At the PBE0 level, monoclinic Sc2Ti2O7 (scandium titanium oxide) (space group C2/m) shows a total magnetic moment per atom of 0.00 Bohr magnetons per atom. At the r²SCAN, with independent particles level, orthorhombic Sr2RhO3 (strontium rhodium oxide) (space group Immm) (gap: own) shows an absorber thickness for OD = 3 at λ = 193 nm of 76 nm, an optical constant n of the film at a wavelength of 193 nm of 2.19 and a film k at 193 nm of 1.38. According to r²SCAN+rVV10, orthorhombic Sr3TaAs3O (space group Pnma) has a rigidity modulus of 24 GPa and a Young modulus of 61 GPa. According to HSE06, orthorhombic CdSbS2Cl (space group Pnma) has a calculated E_gap of 2.45 eV. According to r²SCAN, cubic Ti3W intermetallic (space group Fm-3m) has a rigidity modulus of 17 GPa and a Young modulus of 49 GPa. According to AMSET (on r²SCAN's bands), monoclinic Mg2ZnTe3 (magnesium zinc telluride) (space group Cc) has a μn (photodiode) of 273.7 cm2/V·s and a hole mobility in the photodiode of 34.3 cm2/V·s. At the r²SCAN level, NaMgSb (space group P4/nmm) shows a lattice contribution to the thermal conductivity along a at room temperature (Boltzmann transport, r2SCAN functional) of 2.79 W/(m K), a lattice thermal conductivity along the b axis at room temperature (BTE, r2SCAN) of 2.79 W/(m K), a lattice contribution to the c-axis thermal conductivity at room temperature from Boltzmann transport theory at the r2SCAN level of 1.65 W/(m K), a Λ50 at room temperature (phonon BTE, r2SCAN) of 18.1 nm, a direction-averaged phonon thermal conductivity of the isotopically pure crystal at room temperature from the Boltzmann transport equation with r2SCAN of 2.47 W/(m K) and a four-phonon (4ph) share of scattering among the phonons responsible for heat transport at room temperature from the Peierls–Boltzmann equation in r2SCAN of 17.6 %. At the perturbation theory (r²SCAN) level, tetragonal ordered MgTe0.8S0.2 (space group I-4m2) shows an ε∞ used in AMSET of 4.8.